a-InGaZnO4 (6.9 OH/nm²), O atom (bonded to C; accepting an H bond from O) of intact adsorbed CO2, coverage = 0.86/nm2 | PBEsol ΔSCF on r2SCAN+rVV10 geometries (remark: not checked against measurements; one small patch, and a learned potential made the glass; the surface is metastable, as it has a lower form; at best metastable, as a reacted form is lower; a bond of the surface opens) | O 1s core-level shift with respect to C-bound O in gaseous CO2: -5.24 eV